Simulation summary

Compound	System	Theory	Remark	Result
amorphous InGaZnO4 bearing 6.9 OH groups per square nanometer	surface Zn atom (bonded to 4 O; 1.1 Å below the adsorbate-free surface's top heavy atom) beside intact adsorbed TiCl4, coverage 0.86 × 10¹⁴ cm⁻²	r2SCAN+rVV10	one small patch, and a learned potential made the glass; the surface is metastable, as it has a lower form; a bond of the surface opens	d_min(Zn–O) 1.82 Å; longest Zn-O bond distance 2.24 Å
originally adsorbate-free Ge(100) with buckled dimer rows in p(2×2) order, with 12.5 H nm⁻² added by adsorption	removal of one surface atom as GeH2(g), surface unit cell of 1.28 nm²	HSE06//r2SCAN+rVV10	not checked against measurements; a rebuilt layer, which a real surface needn't reach; an upper bound	removal energy of the most easily removed site found, with surface species providing any ligands 1.99 eV
oxygen at the [1-10] tilt Σ3 (112) symmetric coincidence-site-lattice grain boundary in BCC Mo	A = 0.73 nm² per solute	PBEsol	the same calculation in r2SCAN missed its lab check	solute trapping energy at the most stable trap site relative to an interstitial site in bulk Mo, negative if trapped -1.52 eV
amorphous HfO2 surface bearing 6.7 OH groups per nm²	reaction O-H* + MoCl5 → O-MoCl4* + HCl at a full inhibitor layer of 3-hexyne (bound by hexyne + H* → C6H11*; 2.5 per nm²), 10 Pa gas pressure, 1.19 nm² cell	transition-state theory on r2SCAN+rVV10	not checked against measurements; an unconfirmed saddle; one patch of a glass that a learned potential made; the adsorbed precursor is ionized, so this holds only at about one per cell; with estimated vibrations	Arrhenius activation energy of the reaction from the adsorbed state at 400 °C 0.81 eV; log10 of the pre-exponential factor for the reaction from the adsorbed state in s⁻¹ at 400 °C 11.8; log10 of the forward rate constant from the adsorbed state (s⁻¹) at 400 °C 5.8